Computed values

Within DFT (r2SCAN), CaGe2O6Sn (C2/c, No. 15) is found to have a tin 5s occupation number per atom of 1.6, an occupied Sn 5s band center relative to the valence band maximum of -4.01 eV, a tin 5p occupation number per atom of 1.1, an occupied Sn 5p band center relative to the valence band maximum of -3.94 eV, a germanium 4s occupation number per atom of 0.5 and an occupied Ge 4s band center relative to the valence band maximum of -9.15 eV.
Within r2SCAN+U, Rb6PuI8 (rubidium plutonium iodide) (R-3, No. 148) is found to have a cell volume per atom of 48.7 Å3/atom.
Within DFT (r2SCAN), CoNi2Pd6 intermetallic (Fmmm, No. 69) is found to have a cobalt site moment of 2.33 μB and a nickel site moment of 1.06 μB.
Within DFT (r2SCAN), Na3PtIn3O8 (sodium platinum indium oxide) (R-3m, No. 166) is found to have an E above hull of 1 meV per atom, an energy of cohesion of 4.25 eV per atom, a density of 6.30 g cm⁻³ and a formation enthalpy with spin-orbit coupling of -1.668 eV per atom.
ScPt6Ga (P4/mmm) was studied in DFT (r2SCAN), where its G equals 82.4 GPa, its elastic modulus (E) equals 221 GPa, its lateral contraction ratio ν equals 0.34, its density equals 17.4 g cm⁻³, its bulk modulus equals 229 GPa and its universal elastic anisotropy index equals 0.28.
CaCu3Ga2O12Ta2 (Pn-3, No. 201) was studied in DFT (r2SCAN), where its slope of Eg versus pressure equals 2.9 meV/GPa, its theoretical ∂Eg/∂(ln V) equals -0.64 eV, its theoretical derivative of the smallest direct gap with respect to ln V equals -0.64 eV, its log-log slope of magnetic moment versus volume equals 0.11 and its bulk modulus equals 221 GPa.
Within r2SCAN+rVV10, RbS4Se (P-1, No. 2) is found to have a nearest-neighbour spacing d(S–S) of 2.05 angstrom, a shortest Se–S distance of 2.19 angstrom and a shortest Rb–S distance of 3.34 angstrom.
Within DFT (r2SCAN), Ti2PtAuAl2 (P-6m2) is found to have a DOS at EF with SOC of 0.43 per eV per atom.
AgHfO5P (C2/c, No. 15) was studied in DFT (r2SCAN), where its E_form equals -2.54 eV per atom.
Within r2SCAN+U, UV3O10 (uranium vanadium oxide) (P-1, No. 2) is found to have a largest magnetic moment from the spin density integrated over an atomic sphere of 0.70 μB.
Within DFT (r2SCAN), the 193Ir Mössbauer spectrum of Sr3IrGa (Pmmn) is found to have an Ir Mössbauer isomer shift with respect to iridium metal of 1.59 mm/s.
Within DFT (r2SCAN), LaMnOSe2 (C2/m, No. 12) is found to have a magnetic moment per atom of 0.80 μB per atom.